We ran r2SCAN with HSE06 band edges on N on O's site in monoclinic HfO2 (P21/c) (on the 4e site with 3 Hf + 1 O neighbours at a mean 2.19 Å) (remark: a further charge may be stable; a charge may not be stable; the carriers may be the host's own; this method missed its lab check) and found that its highest stable charge is 5 e.
When the gas-phase reaction Al(N(CH3)2)2(hfac) → AlH(N(CH3)2)(hfac) + CH3NCH2 (hfac: hexafluoroacetylacetonate) is calculated with CCSD(T)//PBE0-D3(BJ) (remark: the same calculation in ωB97M-V missed its lab check on main-group barriers), the activation enthalpy at 298 K (one step) is 221.3 kJ/mol.